At the LDA level, PdIrMn3Mo3 [#6] shows a mean distance from the Pd site to its 12 nearest neighbours of 2.675 Å.